Computed values

Pb3HfNb2O9 (Cmmm, No. 65), (001) biaxial strain, ε = +0.5%
functional: DFT (r2SCAN)
density of states within about 0.4 eV of the Fermi level: 0.306 states/eV per atom
energy relative to the unstrained cell: 0.727 meV/atom
mean in-plane stress, positive in tension: 1.843 GPa

Re3MoO12 (Im-3m, No. 229)
functional: DFT (r2SCAN)
remark: doubtful
density of states within about 0.4 eV of the Fermi level: 0.198 states/eV per atom

Ta2Zr3MoC6 (P3m1)
functional: DFT (LDA)
density of states within about 0.4 eV of the Fermi level: 0.309 states/eV per atom

cubic SrVO3 (Pm-3m), spins alternating (111) planes
functional: DFT-PBE
density of states within about 0.4 eV of the Fermi level: 0.344 states/eV per atom
energy relative to the ferromagnetic start: -8.38 meV per V atom

SnSi7C4Ge4 (P3m1, No. 156)
functional: LAK
density of states within about 0.4 eV of the Fermi level: 0.241 states/eV per atom

MnFe2O4 (Fd-3m, No. 227)
functional: DFT-PBEsol
density of states within about 0.4 eV of the Fermi level: 0.746 states/eV per atom
spin polarisation near the Fermi level: -70.01 %
largest spin moment on one atom: 3.980 μB
experimental value: ordered moment = 4.6 μB (spinel, for Mn, 4.2 K, tetrahedral A site, neutron diffraction)

TiMo2SnSe8 (C2/m, No. 12), in the unit cell of TiMo2SnS8
functional: DFT-PBEsol
density of states within about 0.4 eV of the Fermi level: 0.458 states/eV per atom

CoNi3Si8 (Pmmm)
functional: revTPSS
density of states within about 0.4 eV of the Fermi level: 0.189 states/eV per atom